K2TeO3 (space group P-3), temperature: 250 / DFT (r2SCAN) / lattice thermal conductivity along c at 250 K by the Boltzmann equation in r2SCAN: 0.86 W/(m K)